Calculated properties

Compound	System	Theory	Remark	Solution energy of lanthanum for host + hexagonal La2O3 + HF → La-doped host + monoclinic ZrO2 + H2O [eV per La]	Vacuum-level step change ΔΔE_vac (doped minus undoped, dopant side minus opposite side) [eV]
m-ZrO2 (-111) slab in vacuum (P21/c, 6 cation layers)	bare, doped with 1 La for Zr and 1 F for O per 44 Å² cell, dopants in the outermost cation layer	r²SCAN+rVV10	not checked against measurements	-2.371	-0.77